DFT results

Compound; Space group; Functional; net magnetization [Bohr magnetons per atom]
LiNbO3-type zinc metastannate; R3c; r2SCANh; 0.00